Simulation summary

MgPt9Zr2 [P4/mmm] was studied in OFR2, where its mean density of states in a window of roughly ±0.4 eV centred on EF equals 0.543 states/eV per atom.
Within DFT (LDA), Br2Cl4CsRbRh [I-4m2] is found to have a net spin moment of 0.12 μ_B/atom.
Within DFT-r2SCAN, Cu2HgS4Sn [C2] is found to have a V/N of 21.3 Å^3/atom.
Al3Rh2 [P-3m1] was studied in PET-OMat-S (machine-learned potential), where its single-crystal elastic constant C44 equals 47.91 GPa, its νH equals 0.336, its longitudinal wave velocity of the polycrystalline aggregate equals 5.857 km s⁻¹, its S-wave velocity of the polycrystalline material equals 2.909 km s⁻¹ and its Debye temperature from elastic wave velocities equals 388.9 K.
Fe5Ni2 [C2/m] was studied in EAM (force field), where its bulk modulus B equals 157 GPa.
Within DFT-HSE06, cobalt monosilicide [C2/m] is found to have a V/N of 11.3 Å^3/atom.
Within DFT-HSE06, MgMn2Hg2Te5 [Imm2] (on the lattice of MgCd2Hg2Te5) is found to have a largest local spin magnetic moment μ_spin of 4.533 Bohr magnetons.
Within MS0, Au7CoSi2 [I4/mmm] (keeping the CoPt7Si2 lattice) is found to have a net spin moment of 0.23 μ_B/atom.
Within HISS, Gd6GeSe2Te3 [C2/m] (remark: not the ground state) is found to have a net spin moment of 3.63 μ_B/atom.
Within DFT-PBEsol, AgSn5Sb4 [I4/mmm] is found to have a formation enthalpy of 0.02 eV atom⁻¹.
Within DFT-PBEsol, CuGeZr [P4/nmm] is found to have a V/N of 16.0 Å^3/atom.
As measured, NbO2 (I41/a) has a band gap of 0.88 eV. Within HISS, alpha-niobium(IV) oxide [I41/a] is found to have a calculated band gap of 1.92 eV.
CuO6PtSb2 [R3] was studied in WC, where its mean density of states in a window of roughly ±0.2 eV centred on EF equals 0.514 states/eV per atom.
VGa2 [Fddd] was studied in MACE-MPA-0 (machine-learned potential), where its V/N equals 17.0 Å^3/atom.
BiLa6Se8 [Fm-3m] was studied in DFT-PBEsol, where its crystallographic density Dx equals 6.406 g/cm^3, its mean nearest-neighbour distance equals 2.980 Å, its length of lattice vector a equals 12.02 Å and its average of the 6 shortest interatomic distances from the Bi site equals 2.951 Å.
Within DFT-PBEsol, AlSr2Zn3 [P-6m2] (+2% biaxial strain parallel to (11-20)) is found to have a calculated band gap of 0.00 eV.
F3Ge3O4Sb [R3] was studied in optPBE-vdW, where its formation enthalpy equals -1.66 eV atom⁻¹.
BiMnF6 [R-3] was studied in DFT-PBEsol (remark: doubtful: it relaxed to a cell whose proportions differ from the given one's by over 8%), where its mean density of states in a window of roughly ±0.2 eV centred on EF equals 0.316 states/eV per atom, its spin polarization near EF equals 100 % and its largest local spin magnetic moment μ_spin equals 3.673 Bohr magnetons.
Within r2SCAN+D3(BJ), COSe [R3m] (+3% biaxial strain parallel to (10-10)) (remark: doubtful) is found to have a CBM effective mass of 1.61 m_e.
SSe4TeZn6 [C2/m] was studied in DFT-r2SCAN, where its crystallographic density Dx equals 6.233 g/cm^3, its mean nearest-neighbour distance equals 2.566 Å, its length of lattice vector a equals 6.547 Å, its unit cell dimension b equals 11.42 Å, its cell parameter along the c axis equals 6.530 Å and its β (conventional cell) equals 108.8 deg.
BeF4Li2 [I-42m] was studied in PBEsol+D3(BJ), where its calculated band gap equals 8.06 eV.
Ag2AlS2ScTe2 [C2] was studied in PET-MAD-S 1.6 (machine-learned potential), where its formation enthalpy equals -0.85 eV atom⁻¹.
IKO2 [C2/c] was studied in DFT-PBEsol (remark: without LO-TO splitting), where its maximum zone-center phonon frequency (no LO-TO splitting) equals 684 1/cm.
Ir2RuSi2 [P-3m1] was studied in DFT-HSE06, where its single-crystal elastic constant C33 equals 317.9 GPa, its single-crystal elastic constant C44 equals 156.6 GPa, its νH equals 0.309, its longitudinal wave velocity of the polycrystalline aggregate equals 5.666 km s⁻¹, its S-wave velocity of the polycrystalline material equals 2.979 km s⁻¹ and its Debye temperature from elastic wave velocities equals 413.3 K.
Within GW (G0W0@r2SCAN), C18F12 [C2/c] is found to have a calculated band gap of 4.56 eV.
Within DFT-r2SCAN, Bi2YS4Cl [C2/m] (at 1.5 GPa) is found to have a length of lattice vector a of 12.65 Å, a unit cell dimension b of 3.954 Å, a cell parameter along the c axis of 8.379 Å, a crystallographic density Dx of 5.814 g/cm^3, a mean nearest-neighbour distance of 2.756 Å and a shortest S–neighbor distance in the first coordination shell of 2.679 Å.
Within DFT-HSE06, O3TiV [Pm-3m] (remark: not the ground state; doubtful: it includes the strain energy of another functional's geometry) is found to have a formation enthalpy of -2.15 eV atom⁻¹.
Within AM05, BaTi2InO6 [Cm] is found to have a largest local spin magnetic moment μ_spin of 0.486 Bohr magnetons.
Ge4W3 [I4/mmm] was studied in HISS+SOC, where its calculated band gap equals 0.00 eV.
Ca2N2S [C2/c] (4 GPa) was studied in DFT-r2SCAN, where its mean density of states in a window of roughly ±0.2 eV centred on EF equals 0.488 states/eV per atom.
Fe2RuTa [P4/mmm] was studied in MS1, where its net spin moment equals 0.67 μ_B/atom.
Within optB86b-vdW, Ga2Mo3Ru3 [R3m] (+2% biaxial strain parallel to (0001)) is found to have a calculated band gap of 0.00 eV.